Computed values

| crystal | space group | case | method | remark | result |
|---|---|---|---|---|---|
| amorphous In-Ga-Zn oxide (In:Ga:Zn = 1:2:1) | - | In atom (bonded to 5 O; to 4 O without the defect; 3.92 Å from the defect) at an O vacancy holding one H (charge -1; as H on metal; the missing O was bonded to 2 In and 1 Ga; nearest metals Ga at 1.6 Å, In at 1.9 Å, In at 2.3 Å, In at 3.2 Å and Zn at 3.3 Å) | r²SCAN | not checked against measurements; a learned potential made the glass; metals trap two of the electrons, and in HSE06 such forms are almost never as stable as charge +1; without the cell's charged background, about 0.2 eV higher per unit of positive charge; with the core hole its sign may differ | initial-state In 1s binding-energy shift (relative to its element's mean in the defect-free film) 0.38 eV; initial-state In 1s binding-energy shift (relative to the same atom without the defect) 0.10 eV |
| amorphous InGaZnO4 with an OH coverage of 6.9 nm⁻² | - | etch step *Ga + *OH + HF(g) → *Ga-F + H2O(g) (HF turning OH into H2O, with its F going to Ga), A = 1.16 nm² per surface cell | rev-vdW-DF2//r2SCAN+rVV10 | not checked against measurements; one patch of a glass that a learned potential made; the surface is metastable, as it has a lower form | adsorption energy before reaction (negative if bound) -0.79 eV; reaction energy (from the separated reactants to the separated products) -0.36 eV; reaction energy (from the separated reactants to the separated products, at the best site found) -0.35 eV; reaction energy (from the separated reactants to the adsorbed products, before desorption) -0.97 eV; desorption energy of the gaseous product 0.61 eV |
| a free-standing (001) film of 4 cation layers cut from polar orthorhombic (Pca21) ZrO2 | - | polar axis c, in-plane lattice relaxed, with areas as cut, bare, faces named by its polarization as cut | one-shot HSE06 on r2SCAN+rVV10 orbitals and geometries | not checked against measurements; the film left that phase as it relaxed, and what it became depends on the search; the k-mesh can miss a band edge | ionisation energy (polarization's positive face) 9.14 eV; ionisation energy (polarization's negative face) 9.14 eV; electron affinity (polarization's positive face) 3.18 eV; electron affinity (polarization's negative face) 3.18 eV; computed band gap (counting any surface states) 5.97 eV |
| NH3 on CH3-terminated Si(111), all top-layer Si dangling bonds capped by CH3 | - | molecular adsorption, coverage 0.87 nm⁻² | RPA@PBEsol//r2SCAN+rVV10 | not checked against measurements | adsorption energy (negative if bound) -0.09 eV |
| NiAl | Pm-3m | step along [1-11] on the (110) surface, unreconstructed, one layer high, from the vicinal (6 5 -1) surface with terraces 12.9 Å wide | RPBE on rescaled PBEsol geometries | the same calculation in r2SCAN+rVV10 missed its lab check | step formation energy per period 578 meV; step formation energy per length 114.4 meV/Å |
| two-atom system of uncharged Mn and Ru in free space | - | lowest electronic state found, classical scattering, repulsive part of the potential, vs. center-of-mass energy | scalar-relativistic MP2 | not checked against measurements; less sure, as one determinant describes the pair poorly; far from CCSD(T), as second order isn't enough | momentum-transfer cross section (at 100 eV) 3.54 Å²; momentum-transfer cross section (at 300 eV) 2.35 Å²; momentum-transfer cross section (at 1000 eV) 1.36 Å²; momentum-transfer cross section (at 3000 eV) 0.720 Å² |
| *SiHF3 → *SiF3 + *H on TaSi2(10-12) (Si-terminated) | - | - | RPBE//rev-vdW-DF2 | not checked against measurements | reaction energy (each species adsorbed separately) -0.37 eV |
| WCoB | No. 62 | at the r2SCAN equilibrium geometry, lattice constants ordered b < a < c | LAK | - | ballistic conductance per area (across the (111) plane) 0.219 ×10¹⁵ S/m² |